Computed values

r²SCAN+rVV10 gives Si2O5H2 (space group No. 5) an in-plane electron mass of 0.54 m₀, a density-of-states mass of conduction electrons of 0.53 m₀, a conduction band effective density of states N_c at 300 K of 9.8e+18 per cm³, a spacing of the two lowest CBs of 2.62 eV, a hole effective mass of 8.8 m₀ and an in-plane hole effective mass of 6.2 m₀. r²SCAN+rVV10 predicts that C4H7I2NS2 (space group No. 9) has an elastic stiffness constant C11 of 16.7 GPa, an elastic stiffness constant C12 of 14.2 GPa, an elastic stiffness constant C13 of 6.6 GPa, an elastic stiffness constant C22 of 19.5 GPa, an elastic stiffness constant C23 of 5.9 GPa and an elastic stiffness constant C33 of 18.4 GPa.